DFT results

When a trigonal CdMgTe$_2$(11$\bar{2}$0) slab (#156) (6.9 Å film) is calculated with PET-OMat-S (machine-learned potential), the surface energy is 0.24 J m⁻².

We ran DFT-PBEsol on Sb substituting for Te (site 4 of 5) in Zn6SeTe5 (P3m1) (6.67% Sb) and found that its calculated maximum bandgap in the neighbourhood of the Fermi energy is 0.360 eV and its calculated E$_{LUMO}$ − E$_{HOMO}$ is 0.000 eV.